Computed values

* Mn5O8 [C2/m]: r2SCAN+U and HSE06 ε∞ 5.95, ionic dielectric constant 7.93, refractive index (RI) 2.44, refractive index anisotropy (Δn) 0.364, reflectance in the transparent region below the gap 0.175, electronic polarisability 20.3 Å³ per formula unit
* CMgN2 [I-42d]: r2SCAN meta-GGA rms thermal displacement of Mg atoms parallel to c at 298 K 0.094 angstrom, u_rms of Mg perpendicular to c at 298 K 0.125 angstrom, rms thermal displacement of C atoms parallel to c at 298 K 0.093 angstrom, u_rms of C perpendicular to c at 298 K 0.124 angstrom, rms thermal displacement of N atoms parallel to c at 298 K 0.098 angstrom, u_rms of N perpendicular to c at 298 K 0.146 angstrom
* alpha-As2BaZn2: r2SCAN meta-GGA ε∞ 12.5, ionic dielectric constant 10.2, refractive index (RI) 3.53, refractive index anisotropy (Δn) 0.074, reflectance in the transparent region below the gap 0.312, electronic polarisability 21.9 Å³ per formula unit
* Ag2BaS4Ti [I222]: r2SCAN meta-GGA max. thickness-shear k² 0.8 %, thin-film piezo coefficient e31f (max.) 0.22 C/m2, highest figure of merit for piezoelectric energy harvesting 0.31 GPa
* Ag2SnSeS2 [Cmc21], electrons: HSE06 + SOC absolute Seebeck coefficient S(T = 600 K) at doping level N = 1e+18 cm⁻³ -342 μV K⁻¹, absolute Seebeck coefficient S(T = 600 K) at doping level N = 1e+19 cm⁻³ -162 μV K⁻¹, absolute Seebeck coefficient S(T = 600 K) at doping level N = 1e+20 cm⁻³ -53 μV K⁻¹
* Ba2Zn7F18 [P-1], at 300 K: r2SCAN meta-GGA force from third-order IFCs as % of that from second-order IFCs at classical thermal displacements 23, four-phonon percentage of the total scattering rate of heat-carrying phonons 7, percentage of κ_lat carried by phonon coherences 32
* In2MoSbO8 [Cmmm], at 600 K: r2SCAN+U v_median of heat carriers along the axis of smallest κ 2.8 km s⁻¹, median relaxation time τ of the heat carriers in the most thermally resistive direction 5.5 ps
* LaRbSe4 [P4/nbm], at 300 kelvin: r2SCAN+rVV10 a-axis κph within one 100 nm crystallite 1.4 W/(m K), lattice thermal conductivity along the b axis within a single 100 nm grain 1.4 W/(m K), intragrain lattice thermal conductivity along c for a grain size of 100 nm 0.59 W/(m K)